Crystal	Space group	System	Theory	Remark	Result
HCHO* → CH2* + O* on Ru(0001) precovered with 11.8 F/nm²	-	supercell area of 1.02 nm²	r2SCAN+rVV10//rev-vdW-DF2	not checked against measurements	reaction energy (each species adsorbed separately) 0.55 eV
HfO2	Pca21	C on O's site next to Ti on Hf's site, charge +1, spin 1/2, on the O site with 3 Hf at a mean 2.10 Å, about C1 symmetry, nucleus: O with 3 Hf at 2.04 to 2.12 Å, 2.64 Å from the atom with the most spin	hybrid DFT (HSE06)	this charge is never the stable one; the electron may be partly the host's own	net p spin on the atom (in its PAW sphere) 0.018 electrons